- Li₂NaGa₂ (I4/mmm): PET-OMAD-S (machine-learned potential) lowest zone-center optical phonon frequency (negative if imaginary) 48.71 cm-1
- tetragonal BaTiO₃, (100) biaxial strain, ε∥ = +3%, ε⊥ = 0: GGA-PBEsol electron band mass 0.65 mₑ; vs experiment: BaTiO3 (P4mm): electron mass = 6.5 m_e (n-type)